According to hybrid DFT (HSE06), TaTi₂O₆ (P3̄1m) has a magnetic moment per atom of 0.11 Bohr magnetons per atom.
At the DFT-PBEsol level, a tin-for-antimony substitution in Hf₃Sb (P1) (substituted fraction x = 1/8) shows a N(E) within ~0.4 eV of E_F of 0.726 states/eV per atom.
At the r²SCAN+rVV10+SOC level, the (10-10) surface of LaRuZn (P-62m) (12.0 Å film) shows a N(E) within ~0.2 eV of E_F of 0.524 states/eV per atom.
At the DFT-PBEsol level, Fe substituting for Nb in Li3NbO4 (I-43m) (1 in 4) shows a total spin moment per cell of 3 Bohr magnetons and a highest spin magnetic moment among all atomic sites of 2.125 Bohr magnetons.
According to MACE-MPA-0 (machine-learned potential), the (112̄0) Si₄CGe₃ surface (P3m1) (5.5 Å slab) has a surface energy γ of 0.65 J/m².
According to r²SCAN+SOC, a neutral In-on-Sn antisite (4-fold site) in La2Rh4InSn3 (P-4m2) (30-atom cell, from the pure elements) (remark: doubtful: it includes the strain energy of another functional's geometry) has a defect formation enthalpy ΔH_f of 0.32 eV.
According to hybrid DFT (HSE06), CdZn₂S₂Te (P3m1) has a theoretical minimum direct band gap of 1.167 eV and a directionally averaged hole effective mass (harmonic mean) of 0.302 m_0.
According to DFT (r2SCAN), a neutral strontium vacancy (next to 2 S and 4 Se) in Sr₄SSe₃ (P2/c) (simulation box of 32 atoms) has an average displacement of first-nearest-neighbor atoms away from the defect site of 0.093 angstrom and a largest host-atom relaxation distance of 0.174 angstrom.